Simulation summary

amorphous InGaZnO4 of low density (4.75 g/cm³), Ga atom (bonded to 4 O; 2.76 Å from the defect) at an O vacancy holding two H (charge +2; as one H on metal and a hydroxyl; the missing O was bonded to 1 Ga and 2 Zn; nearest metals Ga at 1.8 Å, Zn at 2.5 Å, Zn at 2.8 Å, In at 3.1 Å and Ga at 3.7 Å) by LAK on r2SCAN geometries (remark: such values missed their lab check; a learned potential made the glass) -> nuclear quadrupole coupling constant C_Q of ⁷¹Ga 14.6 MHz
amorphous form of Ga<sub>2</sub>O<sub>3</sub>, Ga atom (bonded to 4 O; 3.41 Å from the defect) at interstitial H (charge +1; as a hydroxyl; nearest metals Ga at 2.4 Å, Ga at 2.6 Å, Ga at 2.6 Å, Ga at 3.1 Å and Ga at 3.4 Å) by r2SCAN (remark: such values missed their lab check; a learned potential made the glass; includes a lasting rearrangement of the glass) -> nuclear quadrupole coupling constant C_Q of ⁷¹Ga 24.2 MHz, EFG asymmetry parameter η 0.64